{"formula": "orthorhombic TmAl", "sg": "Pbcm", "xc": "DFT-r2SCAN", "root mean square electron velocity on the Fermi surface [×10⁶ m/s]": 0.29, "logarithmic moment ωln of the Eliashberg function [meV]": 14, "root-mean-square phonon energy ħω_2 weighted by electron–phonon coupling [meV]": 18, "product λ⟨ω²⟩ of electron-phonon coupling strength and mean-square phonon energy [meV²]": 130, "λ-weighted median phonon energy [meV]": 12, "highest phonon energy ħω_max [meV]": 44}
{"formula": "orthorhombic TaW", "sg": "Cmmm", "xc": "DFT-r2SCAN", "root mean square electron velocity on the Fermi surface [×10⁶ m/s]": 0.71, "logarithmic moment ωln of the Eliashberg function [meV]": 15, "root-mean-square phonon energy ħω_2 weighted by electron–phonon coupling [meV]": 18, "product λ⟨ω²⟩ of electron-phonon coupling strength and mean-square phonon energy [meV²]": 140, "λ-weighted median phonon energy [meV]": 17, "highest phonon energy ħω_max [meV]": 26}
{"formula": "tetragonal Hf2Zn", "sg": "I4/mmm", "xc": "PBEsol with spin–orbit coupling", "root mean square electron velocity on the Fermi surface [×10⁶ m/s]": 0.43, "logarithmic moment ωln of the Eliashberg function [meV]": 12, "root-mean-square phonon energy ħω_2 weighted by electron–phonon coupling [meV]": 14, "product λ⟨ω²⟩ of electron-phonon coupling strength and mean-square phonon energy [meV²]": 88, "λ-weighted median phonon energy [meV]": 12, "highest phonon energy ħω_max [meV]": 22}
{"formula": "tetragonal LiNi2P2", "sg": "I4/mmm", "xc": "DFT-r2SCAN", "root mean square electron velocity on the Fermi surface [×10⁶ m/s]": 0.46, "logarithmic moment ωln of the Eliashberg function [meV]": 21, "root-mean-square phonon energy ħω_2 weighted by electron–phonon coupling [meV]": 28, "product λ⟨ω²⟩ of electron-phonon coupling strength and mean-square phonon energy [meV²]": 300, "λ-weighted median phonon energy [meV]": 20, "highest phonon energy ħω_max [meV]": 60}
{"formula": "orthorhombic NbPd2", "sg": "Immm", "xc": "DFT-r2SCAN", "root mean square electron velocity on the Fermi surface [×10⁶ m/s]": 0.61, "logarithmic moment ωln of the Eliashberg function [meV]": 16, "root-mean-square phonon energy ħω_2 weighted by electron–phonon coupling [meV]": 18, "product λ⟨ω²⟩ of electron-phonon coupling strength and mean-square phonon energy [meV²]": 130, "λ-weighted median phonon energy [meV]": 17, "highest phonon energy ħω_max [meV]": 30}
{"formula": "tetragonal LiRh2Si2", "sg": "P4/mbm", "xc": "DFT-r2SCAN", "root mean square electron velocity on the Fermi surface [×10⁶ m/s]": 0.66, "logarithmic moment ωln of the Eliashberg function [meV]": 13, "root-mean-square phonon energy ħω_2 weighted by electron–phonon coupling [meV]": 23, "product λ⟨ω²⟩ of electron-phonon coupling strength and mean-square phonon energy [meV²]": 200, "λ-weighted median phonon energy [meV]": 14, "highest phonon energy ħω_max [meV]": 58}
{"formula": "orthorhombic PrNiGe2", "sg": "Cmcm", "xc": "DFT-r2SCAN", "root mean square electron velocity on the Fermi surface [×10⁶ m/s]": 0.59, "logarithmic moment ωln of the Eliashberg function [meV]": 15, "root-mean-square phonon energy ħω_2 weighted by electron–phonon coupling [meV]": 17, "product λ⟨ω²⟩ of electron-phonon coupling strength and mean-square phonon energy [meV²]": 120, "λ-weighted median phonon energy [meV]": 15, "highest phonon energy ħω_max [meV]": 33}
{"formula": "Nb4InAlC2", "sg": "P-6m2", "xc": "DFT-r2SCAN", "root mean square electron velocity on the Fermi surface [×10⁶ m/s]": 0.49, "logarithmic moment ωln of the Eliashberg function [meV]": 25, "root-mean-square phonon energy ħω_2 weighted by electron–phonon coupling [meV]": 36, "product λ⟨ω²⟩ of electron-phonon coupling strength and mean-square phonon energy [meV²]": 520, "λ-weighted median phonon energy [meV]": 23, "highest phonon energy ħω_max [meV]": 78}
{"formula": "hexagonal Zr5GeSb3", "sg": "P6_3/mcm", "xc": "PBEsol with spin–orbit coupling", "root mean square electron velocity on the Fermi surface [×10⁶ m/s]": 0.31, "logarithmic moment ωln of the Eliashberg function [meV]": 17, "root-mean-square phonon energy ħω_2 weighted by electron–phonon coupling [meV]": 19, "product λ⟨ω²⟩ of electron-phonon coupling strength and mean-square phonon energy [meV²]": 130, "λ-weighted median phonon energy [meV]": 18, "highest phonon energy ħω_max [meV]": 34}
{"formula": "rhombohedral NaZr2AsTe2", "sg": "R-3m", "xc": "PBEsol with spin–orbit coupling", "root mean square electron velocity on the Fermi surface [×10⁶ m/s]": 0.48, "logarithmic moment ωln of the Eliashberg function [meV]": 13, "root-mean-square phonon energy ħω_2 weighted by electron–phonon coupling [meV]": 16, "product λ⟨ω²⟩ of electron-phonon coupling strength and mean-square phonon energy [meV²]": 120, "λ-weighted median phonon energy [meV]": 12, "highest phonon energy ħω_max [meV]": 33}
{"formula": "niobium tin carbide MAX phase", "xc": "PBEsol with spin–orbit coupling", "root mean square electron velocity on the Fermi surface [×10⁶ m/s]": 0.65, "logarithmic moment ωln of the Eliashberg function [meV]": 23, "root-mean-square phonon energy ħω_2 weighted by electron–phonon coupling [meV]": 35, "product λ⟨ω²⟩ of electron-phonon coupling strength and mean-square phonon energy [meV²]": 490, "λ-weighted median phonon energy [meV]": 22, "highest phonon energy ħω_max [meV]": 81}
{"formula": "cubic AuIn2", "sg": "Fm-3m", "xc": "DFT-r2SCAN", "root mean square electron velocity on the Fermi surface [×10⁶ m/s]": 1.25, "logarithmic moment ωln of the Eliashberg function [meV]": 8.1, "root-mean-square phonon energy ħω_2 weighted by electron–phonon coupling [meV]": 11, "product λ⟨ω²⟩ of electron-phonon coupling strength and mean-square phonon energy [meV²]": 46, "λ-weighted median phonon energy [meV]": 9.1, "highest phonon energy ħω_max [meV]": 18}